1. hexagonal EuC₆ (No. 194), (0001) facet, Eu termination above 6 C: r²SCAN E_vac − EF 2.9 eV